Crystal & Case & Functional & Remark & Vacuum work function [eV] \\
\hline
HfZrBi2Br2 & sheet & PBE & - & 4.24 \\
ZrTe2 & 2D form, -0.75% biaxial strain in its plane & rSCAN & - & 4.96 \\
AlInSeTe2 & 2D form, on the lattice of SbInSeTe2 & PW91 & doubtful & 5.38 \\
TaMoSeTe3 & 2D form, +1% uniaxial strain in its plane, at right angles to a shortest lattice vector & rev-vdW-DF2 & doubtful & 4.97 \\
AlVTe4 & sheet, +1.6% biaxial strain in its plane & HSE06 & doubtful: this k-mesh is coarse for a metal & 5.01 \\
TiSeTe & 2D form, on the lattice of HfSeTe & PBE & doubtful & 4.95 \\
FeCoO4 & sheet & r2SCAN & - & 7.57 \\
GeSSe & 2D form & PBE+SOC & - & 5.64 \\